crystal, symmetry, system, method, share of antisites at 1000 K by a learned potential's cluster expansion [%], ordering energy by a learned potential's cluster expansion [meV per atom]
Ti5CN4, "R-3m, rhombohedral", pair: C N, "PET-MAD, in a cluster expansion on structures that the potential relaxed and DFT didn't", 80, -4
TiTa3 intermetallic, "Fm-3m, cubic", -, "PET-OMATPES, in a cluster expansion on structures that the potential relaxed and DFT didn't", 75, -16